neutral hydrolysis in water of the Hf–O bond in the Hf silicate cluster model Hf(OSiH3)2(OH)–OSiH3, hydrolyzed in pure water, 3 more waters included explicitly by r2SCAN-D4/SMD//B3LYP-D4 (remark: this method missed its lab check; includes the metal's uptake of water; the metal may hold too few waters; forms with a further bridge, which can be much lower, were left out) → Gibbs energy change ΔG for forming the prereaction complex from the separated reactants at 25 °C -43.3 kJ/mol, Gibbs free energy of activation for Hf–O bond cleavage at 25 °C relative to the separated reactants 11.9 kJ/mol, Gibbs free energy of the product complex relative to the separated reactants at 25 °C -28.9 kJ/mol
TiC (space group Fm-3m), In migration by the vacancy mechanism, on C's site, paired with a vacancy of C, rich limits set by the pure elements or spontaneous vacancies, ignoring other compounds by r2SCAN meta-GGA (remark: this method missed its lab check; diffusion in real samples may be far faster) → Ea for diffusion, equilibrium cv, Ti-rich 3.01 eV, Ea for diffusion, equilibrium cv, C-rich 3.81 eV
amorphous InZnO_x (In/Zn = 1/2), O atom (bonded to 2 In and 2 Zn; 2.70 Å from the defect) at interstitial H (charge -1; as H on metal; nearest metals In at 1.9 Å, In at 2.0 Å, Zn at 2.8 Å, In at 2.9 Å and Zn at 3.1 Å) by HSE06 on r2SCAN geometries (remark: such values missed their lab check; a learned potential made the glass; usually not the lowest form at this charge) → ¹⁷O quadrupolar coupling constant C_Q -2.62 MHz
CH3 adsorbed on Si-terminated tetragonal MoSi2(112) precovered with 6.5 CH3 per nm², 1.24 nm² cell by RPBE//rev-vdW-DF2 (remark: the same calculation in rev-vdW-DF2 missed its lab check on clean surfaces; the surface itself rearranges; the layer rearranges into a higher form than its reference, and a lower one may exist; the layer has a lower arrangement that the search missed; may include a further rebuilding of the surface) → adsorbate binding energy (negative = attractive) -0.60 eV, change in adsorbate binding energy from the clean surface (positive = weakened, negative = strengthened) 1.89 eV
CoPtO2 (space group #166), delafossite-type, uniaxial tensile stress along [10-10], remaining stresses zero by r2SCAN meta-GGA (remark: this method missed its lab check) → theoretical tensile strength, taken at the first true-stress peak 37.7 GPa, σ_ideal/E 0.124
wurtzite ZnO (space group #186), Cu_Zn-V_O, overall spin moment 0 μB when the defect charge is +1, 1 μB when it is 0 by HISS (remark: a lower electronic state was found; one charge is never the lowest (negative U); one vibration describes it poorly; from an extrapolated curve; such values missed their lab check) → Huang–Rhys factor S for relaxation in charge state 0 from the geometry of charge state +1 150
Cl diffusion along the coincidence interface of Cu(111) with Ta-terminated rock-salt TaN(111), 13:9 surface unit cells, twist angle 13.9°, in-plane strain in TaN of -2.3% and -2.3% by DFT (PBEsol) (remark: the same calculation in r2SCAN missed its lab check; an idealized interface) → migration barrier of the Cl_Cu–V_Cu complex in the [-101] direction 2.06 eV, migration barrier of the Cl_Cu–V_Cu complex in the [1-21] direction 2.06 eV
Q³ α-cristobalite SiO2(101) surface (4.9 SiOH nm⁻²), band of the Si-O stretch of OH bonded to Si (2 modes per cell) at the reacting site after the step Ge-O-H* + Hf(NMe2)4 → Ge-O-Hf(NMe2)3* + HNMe2 (earlier: GeCl4 binds at O-H and loses Cl as HCl, then H2O replaces the grafted group's Cl with OH, releasing HCl (three times)), slab model with a cell area of 1.6 nm² by DFT (PBEsol) (remark: such values missed their lab check in r2SCAN+rVV10; the product may have lower forms) → mean harmonic wavenumber weighted by IR intensity 934 cm-1
bare Ru(0001) surface, C atom (bonded to 3 H and N; one of 4 alike) of intact adsorbed Mo(NtBu)2(NMe2)2, areal coverage of 0.63 per square nanometer by r2SCAN ΔSCF on r2SCAN+rVV10 geometries (remark: not checked against measurements; partly dissociated, with a bond stretched by over 18%) → core-level C 1s binding-energy shift (relative to C bonded to 3 H and N in gaseous Mo(NtBu)2(NMe2)2, after adding the adsorbate-free surface's work function) -0.54 eV, initial-state part of the C 1s shift (relative to C bonded to 3 H and N in gaseous Mo(NtBu)2(NMe2)2, after adding the adsorbate-free surface's work function) 1.59 eV, final-state (screening) part of the C 1s shift (relative to C bonded to 3 H and N in gaseous Mo(NtBu)2(NMe2)2, after adding the adsorbate-free surface's work function) -2.13 eV
clean iridium (111) surface, ordered monolayer of the thiol C2H6S (R-SH → RS* + ½ H2, R = ethyl), coverage 5.24 molecules nm⁻², 1 per surface cell by rev-vdW-DF2 (remark: this kind of calculation missed its lab check; such changes were mostly too negative) → work function shift ΔΦ on coating -2.26 eV
ZrSiO4 (space group #141), point defect Y_Zr, charge 0, spin 1/2, about C1 symmetry, nucleus: O with 1 Si at 1.66 Å and 2 Zr at 2.22 to 2.29 Å, 2.32 Å from the atom with the most spin by DD-PBE0 on HSE06 geometries (remark: the defect's images may have set the spin's place; the sign means little, as η is near 1) → ¹⁷O NQCC 4.16 MHz
monoclinic Ga2O3, Zn_Ga-Li_i, charge +2, spin 1, on the Ga site with 4 O at a mean 1.84 Å, about Cs symmetry, nucleus: Zn with 4 O at 1.80 to 2.08 Å, 1 Ga at 2.50 Å and 1 Li at 2.50 Å, part of the defect, 2.99 Å from the atom with the most spin by DD-PBE0 on HSE06 geometries → CQ(⁶⁷Zn) -49.5 MHz, local spin population from Voronoi analysis -0.002 electrons